* NiPd in R-3m: WC net magnetic moment μ 0.53 μ_B/atom
* AgCoNi in P3m1, uniaxially strained by -2.25% along [0001], zero transverse strain: r2SCAN meta-GGA (remark: doubtful) net magnetic moment μ 0.00 μ_B/atom
* ordered MnGa0.6Al0.4 in C2/m: DFT (PBE) net magnetic moment μ 1.22 μ_B/atom
* NbZrTi2O8 in P-4m2: r2SCAN meta-GGA net magnetic moment μ 0.08 μ_B/atom